Calculated properties

1. H2O* + Cl* → HCl* + OH* on the Si-terminated (10-11) surface of hexagonal MoSi2: optB88-vdW//rev-vdW-DF2 (remark: not checked against measurements) ΔE_rxn (species adsorbed separately) 0.24 eV
2. Cr-doped polar orthorhombic Hf0.5Zr0.5O2 (Pca2₁) with Cr on 6.25% of cation sites and charge-compensating vacancies on 1.56% of O sites, cell relaxed to zero stress, single Hf15Zr15Cr2O63 SQS, all units switched together via the tetragonal structure: r²SCAN+rVV10 (remark: the tetragonal structure is distorted) V_TS per cation 33.58 Å³, calculated bandgap energy (at the transition state) 1.85 eV